DFT results

HSE06 run on TiNi5Cu2 [I4/mmm], neutral Cu vacancy, 32-atom cell finished: density of states within about 0.4 eV of the Fermi level = 0.441 states/eV per atom
r2SCAN+D3(BJ) run on Ga₂AlB₃As₆ [#8], neutral B interstitial, 48-atom cell finished: calculated gap between filled and empty levels = 0.032 eV
HISS run on Sc2NbZn [P4/mmm], Mo substituting for Nb, 1 in 8 (remark: doubtful: the average over energy may be far from the value at the Fermi level itself, and can even change the other way) finished: density of states within about 0.4 eV of the Fermi level = 0.541 states/eV per atom
HSE06 run on CoNiGe(101̄0) slab [#189], 17.1 Å film (remark: doubtful) finished: work function = 4.53 eV
PBEsol run on ScTiCu4Ga2 [P4/mmm] finished: net magnetic moment = 0.07 μB per atom
HSE06 run on LaAg₄Al₂(100) slab [#139], 3.5 Å film (remark: doubtful) finished: work function = 4.19 eV
PET-MAD-S 1.6 (machine-learned potential) run on Zr3Fe2Si3 [Cmcm], Sn substituting for Si (next to 2 Fe and 7 Zr), 1 in 18 finished: substitution energy = 1.24 eV
PBEsol run on PtTe, (101)-oriented film, about 14 Å thick finished: lattice constant a = 3.938 Å, lattice constant b = 7.813 Å, mean distance to the nearest neighbour = 2.556 Å, height between the outermost atoms = 11.42 Å
rSCAN run on Bi₂Sb₄Se₃Te₆ [#1], S atom occupying a Se lattice site (next to 1 Bi and 5 Sb), 1 in 6 (remark: doubtful: it includes the strain energy of another functional's geometry) finished: substitution energy = 0.09 eV
HSE06 run on Co₃PdNi₂(112̄0) slab [#187], 3.8 Å film finished: calculated band gap = 0.00 eV
HSE06 run on Fe5Rh, (100) film, about 13 Å thick, with Os for the outermost Fe (remark: doubtful) finished: work function = 5.16 eV
MS0 run on ZrAg₄, (001)-oriented film, about 14 Å thick ({110} on the underlying cubic axes), with Au for the outermost Ag finished: density of states within about 0.2 eV of the Fermi level = 0.413 states/eV per atom
HSE06 run on Fr₂Na₃Br₅(010) slab [#12], 7.0 Å film finished: calculated band gap = 4.52 eV
HSE06 run on TiNi₅As [#123] finished: density of states within about 0.4 eV of the Fermi level = 0.315 states/eV per atom
PBEsol run on Zr8NO2, (10-10) film, about 12 Å thick (on the ordered crystal's own axes), with C for the outermost O finished: density of states within about 0.2 eV of the Fermi level = 0.758 states/eV per atom
MS0 run on Mg₂Zn₅CdSe₈ [#111], middle pair finished: calculated widest gap near the Fermi level = 1.977 eV, calculated gap between filled and empty levels = 1.977 eV